Q: What does GAM give for monoclinic Pb$_2$Cd$_2$S$_3$Te (space group Cm)?
A: The harmonic average of the effective mass of holes over crystal directions is 0.572 m_0.